First-principles data

A Cu-on-Au substitution in tetragonal Sc$_{3}$NiAu$_{2}$ (P4/mmm) (sublattice concentration 1/8) was studied in r2SCAN meta-GGA, where its energy of substitution equals 1.13 eV.

Within HSE06 hybrid DFT, the (110) surface of Zr5In3 (Fmmm) (5.1 Å film) is found to have a theoretical bandgap of 0.00 eV.